We ran r2SCAN on S on O's site next to a vacancy of Hf in monoclinic HfO2 [P21/c] (remark: S_O–v_Hf can rearrange into a lower defect; v_Hf(-4) may not be converged) and found that its binding energy (isolated defects minus complex) for S_O^× + v_Hf′′′′ -> (S_O–v_Hf)′′′′ is 1.98 eV.
When a defect pair of a germanium-on-indium substitution and a molybdenum-on-indium substitution in bixbyite In2O3 [Ia-3, cubic] is calculated with r2SCAN, the binding energy (isolated defects minus complex) for Ge_In^• + Mo_In^••• -> (Ge_In–Mo_In)^•••• is -0.74 eV and the binding energy (isolated defects minus complex) for Ge_In^• + Mo_In^•• -> (Ge_In–Mo_In)^••• is -0.52 eV.